r²SCAN with half a core hole gives an O atom (neighbours Ga at 1.86 Å (which has 4 O), Ga at 1.88 Å (4 O), In at 2.10 Å (6 O); 2.23 Å from the defect) at an O vacancy (charge 0; the missing O was bonded to 3 In and 1 Ga; nearest metals In at 1.7 Å, Ga at 2.1 Å, In at 2.3 Å, In at 2.4 Å and Ga at 3.0 Å) in non-crystalline In-Ga oxide of metal composition In:Ga = 1:2 (broadening = 1 eV, energy calibrated to expt. ZnO peak) (remark: such values missed their lab check; a learned potential made the glass) a rising-edge energy at 0.25 Mb in the O K-edge absorption spectrum of 532.26 eV, a spectral centroid Ec of the oxygen K-edge absorption in the range 528 to 548 eV of 539.19 eV, a location of the 1st of 3 maxima in the O K-edge absorption cross-section of 535.2 eV, an O K-edge NEXAFS peak energy (2nd peak out of 3) of 538.8 eV and an O K-edge absorption peak energy (3rd of 3 peaks) of 545.9 eV. PBEsol ΔSCF on r²SCAN+rVV10 geometries gives a Cl atom (in Cl2HSi; bonded to Si) of reacted SiHCl3 (split into Cl2HSi (on Ga and O) and Cl (on Ga)) on bare (010) face of beta-Ga2O3 (at a coverage of 0.73/nm²) (remark: not checked against measurements; the surface is metastable, as it has a lower form; other products may be lower) a Cl 2p3/2 binding energy minus that of Cl bonded to Si in gaseous SiHCl3 of -0.26 eV. PBEsol on HSE06 geometries predicts that Al on Hf's site next to N on O's site in HfZrO4 (Pc) (polar orthorhombic phase, Hf and Zr in alternate (001) planes, charge -1, spin 1/2, on the O site with 2 Hf and 1 Zr at a mean 2.11 Å, about C1 symmetry) (remark: this charge is never the stable one) has a total spin population on the Al atoms of 0.00 electrons, a total spin population on the Hf atoms of 0.00 electrons, a total spin population on the N atoms of 0.80 electrons, a total spin population on the O atoms of 0.21 electrons and a total spin population on the Zr atoms of 0.00 electrons. ωB97X-D3(BJ) predicts that the reactant complex of the gas-phase protolysis Pt(MeCp)(CH3)2F + HF → Pt(MeCp)(CH3)F2 + CH4 (S = 0) has a ΔS with respect to the free reactants at 298 K and 1 bar of -132.5 J/(mol K), a fluorine–hydrogen interatomic distance for the additional bond joining the reactants of 1.47 Å, a Mayer bond index of the additional F–H bond joining the two reactants of 0.17 and a sum of Hirshfeld charges on the atoms of the first reactant of 0.17 e.